Formula  Symmetry  System  Functional  Lowest zone-center optical phonon frequency (negative if imaginary) [1/cm]
Ti2TaW5  C2/m  +1.5% biaxial strain in the (001) plane  EAM (force field)  96.04
CuAg  P6/mmm  -  DFT-r2SCAN  -59.91